Calculated properties

With r2SCAN+U+rVV10, we obtain for Cr2MgF12 (P-1) a hole mass (at 9° from [110]) of 3.9 m_e, a hole mass (at 12° from c) of 14 m_e and a hole mass (at 10° from [1−10]) of 38 m_e.
With r2SCAN+rVV10, we obtain for MoW3Se4S4 (P-6m2) a hole mass (in the ab plane) of 0.70 m_e and a hole mass (along c) of 2.3 m_e.
Calculations on RbK3Te2 (P-4m2) with r2SCAN+rVV10 yield a hole mass (in the ab plane) of 27 m_e and a hole mass (along c) of 14 m_e.
Calculations on Bi14WO24 (P1) with r²SCAN yield a hole mass (at 4° from b) of 4.6 m_e, a hole mass (at 8° from a) of 6.4 m_e and a hole mass (at 8° from the normal to the ab plane) of 7.7 m_e.
Calculations on CdAgNaSe2 (P3m1) with r2SCAN+rVV10 yield a hole mass (in the ab plane) of 0.57 m_e and a hole mass (along c) of 8.8 m_e.
Calculations on CsY(SO4)2 (P-3) with r²SCAN yield a hole mass (in the ab plane) of 10 m_e and a hole mass (along c) of 13 m_e.
Calculations on IrCrBr6 (C2) with r2SCAN+U+rVV10 yield a hole mass (at 7° from c) of 1.8 m_e, a hole mass (along b) of 2.7 m_e and a hole mass (at 7° from the normal to the bc plane) of 3.0 m_e.
With r2SCAN+rVV10, we obtain for In6SnTe10 (C2) a hole mass (along b) of 0.92 m_e, a hole mass (at 7° from the normal to the ab plane) of 1.1 m_e and a hole mass (at 7° from a) of 2.5 m_e.
Calculations on C13H15NO4 (P-1) with r2SCAN+rVV10 yield a hole mass (at 2° from a) of 1.8 m_e and a hole mass (at 3° from the normal to the ac plane) of 13 m_e.
Calculations on Ti2O(PO4)2·H2O (P2_1) with r²SCAN yield a hole mass (at 2° from c) of 2.8 m_e, a hole mass (along b) of 3.0 m_e and a hole mass (at 2° from the normal to the bc plane) of 8.3 m_e.
With r2SCAN+U, we obtain for Mg2CrO5B (Pbam) a hole mass (along c) of 1.8 m_e.
Calculations on KFeSe2O8 (R-3) with r2SCAN+U yield a hole mass (in the ab plane) of 9.7 m_e and a hole mass (along c) of 4.2 m_e.
With r²SCAN, we obtain for Ca3ZnSe4O12 (I4_1/a) a hole mass (in the ab plane) of 3.6 m_e and a hole mass (along c) of 15 m_e.
With r2SCAN+rVV10, we obtain for C10H7N5O2 (Cc) a hole mass (along a) of 2.1 m_e.
Calculations on Ag3LiF4 (Pmn2_1) with r²SCAN yield a hole mass (along a) of 10 m_e, a hole mass (along b) of 11 m_e and a hole mass (along c) of 36 m_e.
With r2SCAN+rVV10, we obtain for Pb2Rb2CsBr7 (C2/m) a hole mass (along a) of 0.23 m_e, a hole mass (along b) of 0.23 m_e and a hole mass (normal to the ab plane) of 39 m_e.